Computed values

Crystal; Case; Method; Remark; Surface-normal component of the infrared intensity per cell [km/mol]
α-cristobalite SiO2(101) slab bearing 4.9 single silanols (≡Si-OH) per square nanometer of surface; "band of the twist of CH2 bonded to two C (mixed with the bend of CH bonded to two C and Ir; wag of CH2 bonded to two C; 5 modes per cell) at the reacting site after the step O-H* + Ir(EtCp)(cod) → O-Ir(cod)* + EtCpH (cod = 1,5-cyclooctadiene), computational cell 1.6 nm² in area"; rev-vdW-DF2; "not checked against measurements; the product may have lower forms"; 8.2